Calculated properties

tetragonal Ti2N (P4/mmm, no. 123); r2SCAN; B_0: 213 GPa